According to r²SCAN, wurtzite Al0.75Sc0.25N with B on 4.17% of the cation sites (stress-free, one quasi-random Al34Sc12B2N48 cell, uniform polarization reversal through the layered hexagonal structure) (remark: the same calculation in r2SCAN+rVV10 missed its lab check; real films switch at far lower fields) has a theoretical intrinsic coercivity from the steepest slope of the polarization-reversal path, forward of 17.8 MV/cm and an intrinsic coercive field from the maximum slope of the switching path, backward of 17.6 MV/cm.